Within DFT-r2SCAN, Ge$_2$NbSi$_4$Ti$_2$ (space group C222) is found to have a computed VBM–CBM gap of 0.00 eV.
Within HSE12s, AgAl$_2$Ba (space group R$\bar{3}$m) is found to have a computed VBM–CBM gap of 0.00 eV.
Within PBEsol+U, paramontroseite O$_2$V ((001) biaxial strain, ε = -1%) is found to have a computed VBM–CBM gap of 0.00 eV. In the lab, unstrained O2V (monoclinic M) shows a band gap of 0.7 eV (approximate, insulating low-temperature phase).
C$_3$Nb$_2$V (space group P4/mmm) was studied in HISS, where its computed VBM–CBM gap equals 0.00 eV.
wurtzite ZnS (space group P63mc) was studied in mTASK, where its computed VBM–CBM gap equals 4.23 eV. Measurements on it find a band gap of 3.91 eV (2H, 2 K, gap at Gamma).
Ag$_4$In$_3$La$_2$Zn (space group Amm2) ([100]–[010] shear strain: +2.25%) was studied in HSE12, where its computed VBM–CBM gap equals 0.00 eV.
Within DFT-HSE06, SiTa (space group P$\bar{6}$m2) is found to have a computed VBM–CBM gap of 0.00 eV.
Within DFT-PBEsol, AlGa$_5$N$_6$ (space group P3m1) is found to have a computed VBM–CBM gap of 2.11 eV.
Within rev-vdW-DF2, As$_3$Ga$_2$In$_2$Sb (space group P3m1) ((0001) biaxial strain, ε = +0.5%) is found to have a computed VBM–CBM gap of 0.00 eV.
Within DFT-HSE06, MgTe (space group P4$_2$/mnm) is found to have a computed VBM–CBM gap of 3.28 eV. As measured, MgTe (phase not stated) has a band gap of 3.49 eV.
Cd$_2$HgS$_6$Zn$_3$ (space group P3m1) ((10$\bar{1}$0) biaxial strain, ε = -1%) was studied in DFT-HSE06, where its computed VBM–CBM gap equals 1.90 eV.
MgZr4Cu (space group P4/mmm) was studied in DFT (LDA), where its computed VBM–CBM gap equals 0.00 eV.
C$_4$Ta$_2$WZr (space group Cmmm) (with the lattice vectors of Ta$_2$WTiC$_4$) was studied in rev-vdW-DF2, where its computed VBM–CBM gap equals 0.00 eV.
Zr4NiSi (space group I422) was studied in DFT-HSE06, where its computed VBM–CBM gap equals 0.00 eV.
Cl$_6$HgPt (space group C2/m) (-1.5% strain applied along the [001] axis) was studied in RS-DDH, where its computed VBM–CBM gap equals 3.10 eV.
Within AM05, Cl$_2$Cs (space group I4/mmm) (-1.5% strain applied along the [100] axis) is found to have a computed VBM–CBM gap of 2.72 eV.
Ba$_2$LaNbO$_6$ (space group R$\bar{3}$) was studied in B3LYP+SOC, where its computed VBM–CBM gap equals 5.05 eV.
BNbS (space group R$\bar{3}$m) (with the lattice vectors of NbBSe) was studied in rVV10, where its computed VBM–CBM gap equals 0.00 eV.
Within DFT-PBEsol, Ag$_3$RbTe$_2$ (space group P$\bar{3}$m1) ((0001) biaxial strain, ε = +1.6%) is found to have a computed VBM–CBM gap of 1.45 eV.
V$_2$W (space group P$\bar{3}$m1) was studied in HISS+SOC, where its computed VBM–CBM gap equals 0.00 eV.
Within DFT (LDA), CdLiNbPt (space group F$\bar{4}$3m) is found to have a computed VBM–CBM gap of 0.58 eV.
Within r2SCAN+rVV10+SOC, AlCdInSe$_3$Te (space group P1) is found to have a computed VBM–CBM gap of 1.61 eV.
AlAs$_3$BiIn$_3$ (space group R3m) was studied in DFT-PBEsol, where its computed VBM–CBM gap equals 0.00 eV.
ordered HgS$_{0.5}$Se$_{0.5}$ (space group Pmn2$_1$) (with the lattice vectors of Cd$_2$SSe) was studied in DFT-HSE06, where its computed VBM–CBM gap equals 0.00 eV.